First-principles data

rev-vdW-DF2 predicts that SbNS (P2_1/c) has a volume of 30 Å³/atom. r2SCAN predicts that P substituting for C in Y6In2C (Fm-3m) (1 in 4) has a substitution energy E_sub of -0.6 eV. PBEsol predicts that a (100)-oriented Ni6SbTe2 surface (I4mm) (5.6 Å film) has an electronic density of states near the Fermi level (within about 0.2 eV) of 0.967 states/eV per atom. sX-LDA predicts that a (110)-oriented SnZnCa surface (F-43m) (11.7 Å film) has a calculated electronic band gap of 0.0 eV. r2SCAN predicts that a free-standing 2D crystal of CoFeTe4 (P2/m) (2 layers) has an E_vac − E_F of 4.9 eV. r2SCAN+D3(BJ) gives a (100)-oriented AlIn2NAs2 surface (I-4m2) (5.9 Å film) an E_vac − E_CBM of 4.5 eV. MS-B86bl predicts that Hf3Ta2NbC6 (P-1) has an electronic density of states near the Fermi level (within about 0.4 eV) of 0.270 states/eV per atom. HSE06 gives the (001) surface of MnSe2O5 (C2/c) (12.7 Å film) a largest on-site spin moment of 4.463 μ_B.